Sc2Pt3CuSi4 [P-4m2, No. 115]
functional: DFT-r2SCAN
(ρλ)_max (worst transport axis): 13.8 ×10⁻¹⁶ Ω m²

RhIn4 [P4/mmm, No. 123]
functional: DFT-r2SCAN
(ρλ)_max (worst transport axis): 11.7 ×10⁻¹⁶ Ω m²

FeNi6Rh [P-6m2, No. 187]
functional: DFT-r2SCAN
(ρλ)_max (worst transport axis): 9.66 ×10⁻¹⁶ Ω m²
transport spin polarization P_t: 64 %

Ba3Ag2Ga2 [C2/m, No. 12]
functional: DFT-r2SCAN
(ρλ)_max (worst transport axis): 37.5 ×10⁻¹⁶ Ω m²

La3AgZn2 [P4/mmm, No. 123]
functional: DFT-r2SCAN
(ρλ)_max (worst transport axis): 20.4 ×10⁻¹⁶ Ω m²
transport spin polarization P_t: -10 %

Nb13W3 [Amm2, No. 38]
functional: DFT-r2SCAN
(ρλ)_max (worst transport axis): 5.67 ×10⁻¹⁶ Ω m²

Cu6AgGa6 [Immm, No. 71]
functional: DFT-r2SCAN
(ρλ)_max (worst transport axis): 16.0 ×10⁻¹⁶ Ω m²

RhPd3Ge4 [Pm, No. 6]
functional: DFT-r2SCAN
(ρλ)_max (worst transport axis): 33.7 ×10⁻¹⁶ Ω m²

Mg5PdSn [P4/mmm, No. 123]
functional: DFT-r2SCAN
(ρλ)_max (worst transport axis): 17.1 ×10⁻¹⁶ Ω m²

Nb2W4Si5 [Ibam, No. 72]
functional: DFT-r2SCAN
(ρλ)_max (worst transport axis): 33.3 ×10⁻¹⁶ Ω m²

HfNi2Al5 [I4/mmm, No. 139]
functional: DFT-r2SCAN
(ρλ)_max (worst transport axis): 33.6 ×10⁻¹⁶ Ω m²

WNi2Zn [P4/mmm, No. 123]
functional: DFT-r2SCAN
(ρλ)_max (worst transport axis): 11.6 ×10⁻¹⁶ Ω m²

YNiPd2Ga4 [R-3m, No. 166]
functional: DFT-r2SCAN
(ρλ)_max (worst transport axis): 27.3 ×10⁻¹⁶ Ω m²

HfCo2B2 [I4/mmm, No. 139]
functional: DFT-r2SCAN
(ρλ)_max (worst transport axis): 12.7 ×10⁻¹⁶ Ω m²

WRhPdPt [P4mm, No. 99]
functional: DFT-r2SCAN
(ρλ)_max (worst transport axis): 15.1 ×10⁻¹⁶ Ω m²

Ta4CuP [P4/mcc, No. 124]
functional: DFT-r2SCAN
(ρλ)_max (worst transport axis): 14.6 ×10⁻¹⁶ Ω m²

ZrRh6In5 [Cmmm, No. 65]
functional: DFT-r2SCAN
(ρλ)_max (worst transport axis): 34.0 ×10⁻¹⁶ Ω m²

LaRhSi2 [P21/m, No. 11]
functional: DFT-r2SCAN
(ρλ)_max (worst transport axis): 28.2 ×10⁻¹⁶ Ω m²

Ag2Au3Ge [P21/m]
functional: DFT-r2SCAN
(ρλ)_max (worst transport axis): 22.8 ×10⁻¹⁶ Ω m²

AgMnS2 [Cm]
functional: DFT-r2SCAN
(ρλ)_max (worst transport axis): 72.1 ×10⁻¹⁶ Ω m²

ScNb2C2 [C2/c, No. 15]
functional: DFT-r2SCAN
(ρλ)_max (worst transport axis): 34.9 ×10⁻¹⁶ Ω m²

ScMg2Ni [I4/mmm, No. 139]
functional: DFT-r2SCAN
(ρλ)_max (worst transport axis): 13.9 ×10⁻¹⁶ Ω m²

Sr6PtAg2N [P21/c, No. 14]
functional: DFT-r2SCAN
(ρλ)_max (worst transport axis): 41.9 ×10⁻¹⁶ Ω m²

NiCuZn2 [P4/mmm, No. 123]
functional: DFT-r2SCAN
(ρλ)_max (worst transport axis): 7.24 ×10⁻¹⁶ Ω m²